DFT results

Calculations on neutral antisite Y on the Co sublattice ($\mathrm{Y_{Co}}$) in Y$_3$Fe$_2$Co$_6$Ni (space group C2/m, #12) (36-atom simulation cell, with respect to the elemental phases) with DFT-PBEsol (remark: doubtful: it relaxed to a cell whose proportions differ from the given one's by over 8%) yield a formation energy of 2.0 eV.

With vdW-DF-cx, we obtain for a neutral H interstitial in PH4Br (space group P4/nmm) (48-atom cell, from the pure elements) (remark: doubtful: it includes the strain energy of another functional's geometry) a formation energy of 2.4 eV.

Calculations on a neutral vacancy on the Al sublattice ($\mathrm{V_{Al}}$) (site 2 of 3) in La$_2$Au$_3$Al$_4$Ge (space group P$\bar{4}$m2, #115) (30-atom simulation cell, with respect to the elemental phases) with DFT-r2SCAN yield a formation energy of 2.2 eV.

Calculations on neutral antisite In on the La sublattice ($\mathrm{In_{La}}$) (14-fold site) in La$_9$In$_3$C$_2$ (space group P$\bar{3}$m1, #164) (28-atom simulation cell, with respect to the elemental phases) with DFT-PBEsol yield a formation energy of 1.0 eV.

Calculations on a neutral vacancy on the In sublattice ($\mathrm{V_{In}}$) in InScN$_2$ (space group Pmc2$_1$, #26) (32-atom simulation cell, with respect to the elemental phases) with PET-OMat-S (machine-learned potential) yield a formation energy of 6.3 eV.

Calculations on a neutral vacancy on the Pt sublattice ($\mathrm{V_{Pt}}$) in SrPt$_2$Zn$_4$ (space group P4$_2$/mnm, #136) (28-atom simulation cell, with respect to the elemental phases) with MACE-MPA-0 (machine-learned potential) yield a formation energy of 1.8 eV.

Calculations on a neutral native Sc interstitial ($\mathrm{Sc_{i}}$) in MgSc$_{14}$Hf (space group P4/mmm, #123) (32-atom simulation cell, with respect to the elemental phases) with DFT-HSE06 (remark: doubtful: it includes the strain energy of another functional's geometry) yield a formation energy of 2.1 eV.

With r2SCAN+rVV10, we obtain for a neutral Sn-on-S antisite (site 3 of 3) in Pb4SnS3Se2 (space group Imm2) (30-atom cell, from the pure elements) a formation energy of 3.1 eV.

With SevenNet-0 (machine-learned potential), we obtain for a neutral interstitial O atom ($\mathrm{O_{i}}$) in La$_4$SbP$_2$Se (space group P2/m, #10) (32-atom simulation cell, with respect to the elemental phases) a formation energy of -3.1 eV.

Calculations on neutral antisite Ru on the Y sublattice ($\mathrm{Ru_{Y}}$) (14-fold site) in Y$_4$RuPt$_3$ (space group P4/mmm, #123) (32-atom simulation cell, with respect to the elemental phases) with r2SCAN+SOC (remark: doubtful: it includes the strain energy of another functional's geometry) yield a formation energy of 3.7 eV.

Calculations on a neutral H interstitial in NaLa2FeO6 (space group R-3) (30-atom cell, from the pure elements) with r2SCAN+rVV10 yield a formation energy of -0.1 eV.

Calculations on a neutral vacancy on the O sublattice ($\mathrm{V_{O}}$) (site 1 of 3) in CdSnGeO$_5$ (space group C2/c, #15) (32-atom simulation cell, with respect to the elemental phases) with DFT-HSE06 (remark: doubtful: it includes the strain energy of another functional's geometry) yield a formation energy of 3.8 eV.